DFT results

RPBE at r²SCAN's lattice predicts that a Be atom occupying a C lattice site in 4H-CSi (4H polytype, charge -1, C1 but nearly C3v symmetry) has a mean distance from Be to 4 Si neighbours (for the defect's Be) of 1.990 Å.